Computed values

Mg3Hg3Se5Te [P3m1], on the lattice of Cd3Hg3Se5Te; DFT-PBEsol; calculated band gap: 0.00 eV
orthorhombic GeSe, (001) in-plane biaxial strain of +1.5%; rev-vdW-DF2; energy relative to the unstrained cell: 1.169 meV/atom; mean in-plane stress, positive in tension: 0.481 GPa
TlNO2 [P3121, #152], (0001) in-plane biaxial strain of +1.2%; SG4 (remark: doubtful); hole mass (harmonic mean over directions): 1.538 m_e
In3B3As4Sb2 [P3m1, #156]; WC; density of states within about 0.4 eV of the Fermi level: 0.165 states/eV per atom
MgHfCo2 [Fm-3m]; DFT-PBEsol; formation energy: -0.23 eV/atom
VPdPt [Fddd, #70]; DFT (LDA); density of states within about 0.4 eV of the Fermi level: 0.794 states/eV per atom
Mn4FeAl2O [P-3m1, #164]; DFT-r2SCAN; net magnetic moment: 2.24 μB/atom
FeRh3Al2 [P4/mmm, #123], (001) in-plane biaxial strain of -0.8%; rSCAN; net magnetic moment: 0.74 μB/atom